Computed values

[HSE06] SrCaGaSbO6 (space group I-4): calculated E_gap = 3.67 eV
[LDA] cubic BN, under uniaxial strain of +2% in the [001] direction, other dimensions fixed: calculated E_gap = 4.22 eV [experiment: unstrained BN (cubic (zincblende), F-43m): band gap 6.0 eV (indirect)]
[HSE06] Cu2HgSnSe2Te2 (space group Fmm2, orthorhombic), uniaxial strain ∥ [010]: +1% (remark: doubtful): calculated E_gap = 0.25 eV
[PBEsol] LuPd (space group Pm-3m), on the lattice of ScPd: calculated E_gap = 0.00 eV
[HISS] V5RhGa2 (space group P-4m2): calculated E_gap = 0.00 eV
[HISS] FeCu4S4 (space group I-42m, tetragonal): calculated E_gap = 0.00 eV
[optPBE-vdW] BaCd2O3 (space group P-3m1, trigonal): calculated E_gap = 0.82 eV
[HSE06] B3N2P (space group I-4m2), at 6 GPa: calculated E_gap = 2.36 eV
[rev-vdW-DF2] Sr2NiZnN (space group P4/mmm, tetragonal): calculated E_gap = 0.00 eV
[HSE06] NaFe2BiO6 (space group R3, rhombohedral): calculated E_gap = 0.99 eV
[HISS+SOC] TiZr2Al (space group I4/mmm): calculated E_gap = 0.00 eV
[TM] Ca3GeO5 (space group P-43m, cubic): calculated E_gap = 2.44 eV